Simulation summary

CaAgZn (space group Ima2) by r2SCAN meta-GGA → formation energy -0.30 eV/atom
Ca2ScPt3Si4 (space group P-4m2) by r2SCAN meta-GGA → interband ε2 (0.5 eV) 59, interband ε2 (0.75 eV) 46, interband ε2 (1 eV) 23, interband ε2 (1.25 eV) 18, interband ε2 (1.5 eV) 13, interband ε2 (2 eV) 18
WFeSn (space group F-43m) by r2SCAN meta-GGA → mean Bader charge (W) 0.51 e, mean Bader charge (Fe) -0.65 e, mean Bader charge (Sn) 0.14 e
VMoGaC (space group P-3m1) by r2SCAN meta-GGA → volume 12.5 Å³/atom
Ag5Au6Ga (space group Cmmm) by r2SCAN meta-GGA → plasma frequency 6.87 eV, rms Fermi velocity 10.5 ×10⁵ m/s, resistivity times mean free path 11.5 ×10⁻¹⁶ Ω m², lowest plasma frequency 6.71 eV, highest plasma frequency 7.06 eV, resistivity times mean free path along best axis 10.7 ×10⁻¹⁶ Ω m²
LaPd6In (space group P4/mmm) by r2SCAN meta-GGA → quadrupole coupling size (In) 40.6 MHz, highest NQR line (In) 6.77 MHz
Ti3Si4 (space group Cmcm) by r2SCAN meta-GGA → reflectance (450 nm) 48 %, reflectance (550 nm) 51 %, reflectance (633 nm) 54 %, reflectance (650 nm) 54 %
Cs3Rb3MgF8 (space group R-3m) by r2SCAN meta-GGA → formation energy -3.04 eV/atom
(NH4)2Si(NH3)S3·2NH3 (space group P-1) by r2SCAN+rVV10 → electron effective mass 0.42 m_e
CeBr2Cl6 (space group C2/c) by r2SCAN+rVV10 → density 3.00 g/cm³
Ba3Cr(BO3)3 (space group R-3) by r2SCAN+U → mean Bader basin volume (Ba) 23.0 Å³, mean Bader basin volume (Cr) 7.9 Å³, mean Bader basin volume (B) 1.5 Å³, mean Bader basin volume (O) 14.4 Å³
La2Ni2Sn (space group Cmmm) by r2SCAN meta-GGA → nearest neighbours (Ni–Ni) 2.55 Å, nearest neighbours (Ni–Sn) 2.82 Å, nearest neighbours (La–Ni) 2.97 Å
NaH2SI (space group Pmma) by r2SCAN+rVV10 → formation energy -0.67 eV/atom
HgCd4F10 (space group R-3m) by r2SCAN meta-GGA → formation energy -2.32 eV/atom
AlSbSe4 (space group C2/m) by r2SCAN+rVV10 → elastic constant (C46) -4.4 GPa
CuPF6 (space group Fm-3m) by r2SCAN meta-GGA → elastic constant (C11) 52.8 GPa, elastic constant (C12) 38.3 GPa, elastic constant (C44) 2.8 GPa